Simulation summary

| crystal | symmetry | case | functional | result | expt. |
|---|---|---|---|---|---|
| hexagonal CaNaSb | P$\bar{6}$2m | - | the relaxation of a second structure type (r²SCAN) | DFT energy gap in the C1_b (MgAgAs-type) structure 1.94 eV | - |
| tetragonal MnTa$_2$Mg | P4/nmm | - | r2SCAN | ΔE$_f$ 0.0 eV per atom | - |
| orthorhombic GeS$_2$ | F222 | start: r²SCAN | G₀W₀@r²SCAN | G0W0-corrected r2SCAN minimum direct band gap 5.08 eV; r2SCAN-based G0W0 direct–fundamental gap difference 0.03 eV | - |
| monoclinic Al$_3$NiO$_5$ | P2/m | - | r²SCAN+U | largest site-resolved magnetic moment 1.04 μ_B; net magnetization 0.00 T; min(E$_{non}$-FM) − E$_{FM}$ -7 meV per magnetic atom | - |
| mullite-type PbAlO$_4$B | - | - | r²SCAN+U+rVV10 | elastic shear modulus 55.8 GPa; elastic modulus 140 GPa | - |
| CuAl2-type Mn$_2$B(310) | - | - | r2SCAN | surface energy γ 2.6 J m-2 | - |
| monoclinic VInO$_4$ | P2$_1$/c | - | a fit to the RPA's screening (on r²SCAN's bands) | screening parameter μ 1.40 Å⁻¹ | - |
| FePd7Be8 | Fd-3m | - | r2SCAN | cell volume per atom 11 Å³/atom | - |
| Ni3SiO5 | R-3m | - | r²SCAN+U | ΔE$_f$ -1.9 eV per atom | - |
| trigonal AlNbTi$_4$ | P3m1 | - | PBEsol | cell volume per atom 16 Å³/atom | - |
| rhombohedral V$_2$Sc$_3$MgLiN$_6$ | R3m | - | r2SCAN | elastic shear modulus 141 GPa; elastic modulus 341 GPa | - |
| TlFeO3 | No. 194 | - | r²SCAN+rVV10 | ΔE$_f$ -1.3 eV per atom | - |
| monoclinic MoAu$_2$PtO$_6$ | P2/c | - | r2SCAN | D$_{calc}$ 8.63 g/cm³; energy above the lowest-energy combination of other phases 66 meV/atom; cohesive energy of the solid 4.49 eV per atom | - |
| rhombohedral Mn$_8$Si | R$\bar{3}$ | - | r2SCAN | D$_{calc}$ 6.01 g/cm³; energy above the lowest-energy combination of other phases 76 meV/atom; cohesive energy of the solid 3.44 eV per atom; DOS at E$_F$ 0.65 per eV per atom | - |
| orthorhombic Ag$_2$SiO$_3$ | P2$_1$2$_1$2$_1$ | - | r2SCAN | D$_{calc}$ 6.01 g/cm³; energy above the lowest-energy combination of other phases 13 meV/atom; cohesive energy of the solid 4.73 eV per atom | density = 6070 kg/m³ (orthorhombic) |
| orthorhombic SnCu$_3$O$_5$ | P2$_1$2$_1$2$_1$ | - | r²SCAN+U | min(E$_{non}$-FM) − E$_{FM}$ -9 meV per magnetic atom | - |
| monoclinic MnLi$_2$SiO$_4$ | Pc | - | HSE06 | ΔE$_f$ -2.5 eV per atom | - |
| orthorhombic NiCuYS$_4$ | Pnma | - | r²SCAN+rVV10 | magnetization M 0.0 μB/atom | - |
| rhombohedral Cu$_5$Co$_3$(01$\bar{1}$5) | R$\bar{3}$m | - | r2SCAN | work function 4.8 eV | - |
| monoclinic Si$_3$O$_6$Br | C2/m | - | r2SCAN | ΔE$_f$ -2.7 eV per atom | - |
| tetragonal Cu$_4$Y$_2$As$_5$ | I4/mmm | treated as non-magnetic | r²SCAN+rVV10 | ΔE$_f$ -0.7 eV per atom | - |
| BiNbReO6 | P-1 | - | HSE06 | calculated electronic band gap 2.1 eV | - |
| orthorhombic TiGaIn$_3$Fe$_6$MnO$_{18}$ | Pnn2 | - | r²SCAN+U | elastic shear modulus 70 GPa; elastic modulus 187 GPa | - |
| hexagonal Au$_2$CaSrAs$_2$ | P6$_3$/mmc | - | r2SCAN | cell volume per atom 24 Å³/atom | - |